TiRu2RhAl2 (Cmmm) / optB86b-vdW / density of states within about 0.2 eV of the Fermi level 0.400 states/eV per atom
rhombohedral Ga2Ag2S3Se (R3m), constrained to the In2Ga2S3Se lattice / rVV10 / density of states within about 0.2 eV of the Fermi level 0.432 states/eV per atom
tetragonal In3O4I (P4/mmm), constrained to the Bi3O4I lattice / hybrid DFT (HSE06) / density of states within about 0.2 eV of the Fermi level 0.085 states/eV per atom
orthorhombic RuTi3 (Immm) / SCAN+rVV10 / density of states within about 0.2 eV of the Fermi level 1.015 states/eV per atom / mean Fermi velocity 2.775 10⁵ m/s
3R-NbS2 / optB86b-vdW / density of states within about 0.2 eV of the Fermi level 0.931 states/eV per atom / mean Fermi velocity 2.259 10⁵ m/s
hexagonal Y2C (P6_3/mmc) / DFT (r2SCAN) / density of states within about 0.2 eV of the Fermi level 0.759 states/eV per atom / energy relative to the R-3m structure 33.95 meV/atom
orthorhombic SnNi2 (Pmmn) / HISS / density of states within about 0.2 eV of the Fermi level 0.237 states/eV per atom
Nb3B2 (P4/mbm), on the lattice of V3B2 / AM05 / density of states within about 0.2 eV of the Fermi level 0.222 states/eV per atom
SnGe4 (Imma), +1.2% biaxial strain in the (100) plane / r2SCAN+rVV10 / density of states within about 0.2 eV of the Fermi level 0.041 states/eV per atom / energy relative to the unstrained cell 2.992 meV/atom / mean in-plane stress, positive in tension 1.583 GPa
tetragonal ZnAu4Al3 (P4/mmm) / DFT (LDA) / density of states within about 0.2 eV of the Fermi level 0.258 states/eV per atom
HfNb2Mn3 (P4/mmm) / r2SCAN+SOC / density of states within about 0.2 eV of the Fermi level 0.560 states/eV per atom / largest spin moment on one atom 0.323 μB / largest orbital moment on one atom, in size 0.008 μB
Hf3TaBi2P2 (P3m1) / hybrid DFT (HSE06) / density of states within about 0.2 eV of the Fermi level 0.265 states/eV per atom
trigonal Al3Rh2 (P-3m1), constrained to the Pt2Al3 lattice / hybrid DFT (HSE06) / density of states within about 0.2 eV of the Fermi level 0.493 states/eV per atom
orthorhombic Cu5V (Cmmm) / DFT (r2SCAN) (remark: not the ground state) / density of states within about 0.2 eV of the Fermi level 0.510 states/eV per atom / spin polarisation near the Fermi level 18.80 % / largest spin moment on one atom 2.073 μB
cubic InCu4Ca (F-43m) / vdW-DF-C09 / density of states within about 0.2 eV of the Fermi level 0.469 states/eV per atom
orthorhombic Al2CoY (Cmcm), uniaxial ε_[100] = +1.5%, ε⊥ = 0 / DFT (r2SCAN) / density of states within about 0.2 eV of the Fermi level 0.725 states/eV per atom / energy relative to the unstrained cell 2.218 meV/atom / uniaxial stress, positive in tension 2.576 GPa